Simulation summary

formula & symmetry & system & method & unit cell dimension a [angstrom] & unit-cell edge length c [angstrom] & average distance from the impurity site to the 8 nearest atoms [angstrom] & change in cell volume per atom [%] \\
\hline
tetragonal Ta$_{4}$WRu$_{3}$ & I4/mmm, #139 & Zr-for-Ta substitution, 1 in every 16 substituted & DFT (r2SCAN) & 4.502 & 12.67 & 2.783 & 0.564 \\